Within HSE06, lithium gold fluoride (LiAuF4) [#15] is found to have a calculated E_g (direct) of 4.35 eV, a calculated band gap including spin-orbit coupling of 4.29 eV and a calculated minimum vertical band gap in the presence of SOC of 4.29 eV.
Within HSE06, thallium protactinium bromide (TlPaBr6) [#148] is found to have a calculated E_g (direct) of 3.04 eV, a calculated band gap including spin-orbit coupling of 2.82 eV and a calculated minimum vertical band gap in the presence of SOC of 2.82 eV.
Within HSE06, cesium yttrium plutonium oxide (Cs2YPu3O12) [#12] is found to have a calculated E_g (direct) of 2.25 eV.
Within HSE06, RhGeF6 [#2] is found to have a calculated E_g (direct) of 3.38 eV.
Within HSE06, mercury molybdenum oxide (Hg2Mo2O7) [#2] is found to have a calculated E_g (direct) of 3.03 eV, a calculated band gap including spin-orbit coupling of 3.04 eV and a calculated minimum vertical band gap in the presence of SOC of 3.04 eV.
Within HSE06, sodium strontium bismuth antimonide (Na3Sr3Bi2Sb) [#189] is found to have a calculated E_g (direct) of 1.14 eV, a calculated band gap including spin-orbit coupling of 0.73 eV and a calculated minimum vertical band gap in the presence of SOC of 0.73 eV.
hafnium tin fluoride (HfSn2F8) [#12] was studied in GW (G₀W₀@r²SCAN), where its calculated E_g (direct) equals 7.12 eV, its QP weight at the VBM equals 0.82, its Z_CBM equals 0.84, its calculated band gap including spin-orbit coupling equals 6.81 eV and its calculated minimum vertical band gap in the presence of SOC equals 7.07 eV.
copper chromium hafnium sulfide (CuCrHfS4) [#10] was studied in HSE06, where its calculated E_g (direct) equals 1.10 eV and its calculated band gap including spin-orbit coupling equals 1.10 eV.
CsCuBr3 [C2221] was studied in r²SCAN+rVV10, where its calculated E_g (direct) equals 0.62 eV.
Within HSE06, dysprosium gallium oxide (Dy3Ga5O12) [#230] (remark: 4f levels left out) is found to have a calculated E_g (direct) of 5.29 eV.
Zn(N3)2 [C2] was studied in HSE06, where its calculated E_g (direct) equals 5.01 eV and its calculated band gap including spin-orbit coupling equals 4.98 eV.
Within HSE06, C8H12Br2N5ORe [#2] is found to have a calculated E_g (direct) of 3.19 eV, a calculated band gap including spin-orbit coupling of 3.08 eV and a calculated minimum vertical band gap in the presence of SOC of 3.14 eV.
barium yttrium tungsten oxide (Ba6Y2W3O18) [#166] was studied in HSE06, where its calculated E_g (direct) equals 4.17 eV, its calculated band gap including spin-orbit coupling equals 4.09 eV and its calculated minimum vertical band gap in the presence of SOC equals 4.09 eV.
Within r²SCAN+rVV10, barium dysprosium telluride (BaDy2Te4) [#62] (remark: 4f levels left out) is found to have a calculated E_g (direct) of 1.02 eV, a calculated band gap including spin-orbit coupling of 0.80 eV and a calculated minimum vertical band gap in the presence of SOC of 0.80 eV.
Within HSE06, Rb6HCl2F3 [#12] is found to have a calculated E_g (direct) of 5.08 eV and a calculated band gap including spin-orbit coupling of 4.73 eV.
Zn2(BO3)Cl [R-3c] was studied in HSE06, where its calculated E_g (direct) equals 5.60 eV and its calculated band gap including spin-orbit coupling equals 5.43 eV.
Within HSE06, NH4N2SO2F5 [P21/m] is found to have a calculated E_g (direct) of 5.68 eV and a calculated band gap including spin-orbit coupling of 5.59 eV.
Within r2SCAN, K2NiNp3O12 [C2/m] is found to have a calculated E_g (direct) of 0.66 eV and a calculated band gap including spin-orbit coupling of 0.43 eV.
Within HSE06, C20H20Cl2CoN4O10 [#2] is found to have a calculated E_g (direct) of 3.53 eV.
Within HSE06, rubidium europium zinc selenide (RbEuZnSe3) [#63] is found to have a calculated E_g (direct) of 0.78 eV.
copper gold telluride (CuAu3Te2) [#166] was studied in r²SCAN+rVV10, where its calculated E_g (direct) equals 1.10 eV and its calculated band gap including spin-orbit coupling equals 0.79 eV.
Within r²SCAN+U, K2Mn3(HPO3)4 [R-3m] is found to have a calculated E_g (direct) of 4.76 eV.
Pu3Br7Cl [P3m1] was studied in HSE06, where its calculated E_g (direct) equals 0.19 eV.
Within HSE06, CoAt2 [#122] is found to have a calculated E_g (direct) of 2.91 eV and a calculated band gap including spin-orbit coupling of 2.35 eV.
yttrium copper tin sulfide (YCuSnS3) [#11] was studied in HSE06, where its calculated E_g (direct) equals 2.29 eV, its calculated band gap including spin-orbit coupling equals 2.05 eV and its calculated minimum vertical band gap in the presence of SOC equals 2.27 eV.
cesium lead erbium chloride (CsPbErCl6) [#149] was studied in r²SCAN+rVV10 (remark: 4f levels left out), where its calculated E_g (direct) equals 5.08 eV.
Within HSE06, C11H13N3O8 [#2] is found to have a calculated E_g (direct) of 4.27 eV and a calculated band gap including spin-orbit coupling of 4.15 eV.
strontium bismuth iridium oxide (Sr2BiIrO6) [#14] was studied in HSE06, where its calculated E_g (direct) equals 1.03 eV.
CaCrO4·H2O [#61] was studied in HSE06, where its calculated E_g (direct) equals 4.34 eV and its calculated band gap including spin-orbit coupling equals 4.34 eV.
LiCa2InO4 [P2/m] was studied in HSE06, where its calculated E_g (direct) equals 4.35 eV and its calculated band gap including spin-orbit coupling equals 4.32 eV.
Within HSE06, KNa2AsS4 [#121] is found to have a calculated E_g (direct) of 3.12 eV and a calculated band gap including spin-orbit coupling of 3.11 eV.
Within HSE06, CuGa5S8 [C2] is found to have a calculated E_g (direct) of 2.09 eV and a calculated band gap including spin-orbit coupling of 2.08 eV. In the lab, CuGa5S8 (amorphous) shows a band gap of 2.0 eV (film, spray pyrolysis).